DFT results

When V_O+2F near the interface of a-SiO2 on a-InGaZnO4 (model 2) (in the amorphous SiO2, 5.7 Å away from interface 2) is calculated with DFT-HSE06 (remark: one site in one model; a lower state of another sort isn't counted; not checked against measurements), the binding energy (positive if bound) relative to 2 separate atoms of interstitial F 5.4 Å into the amorphous SiO2 (Fermi level at the VBM of amorphous InGaZnO4) is 3.86 eV and the binding energy (positive if bound) relative to 2 separate atoms of interstitial F 5.4 Å into the amorphous SiO2 (Fermi level at mid-gap of amorphous InGaZnO4) is 6.48 eV.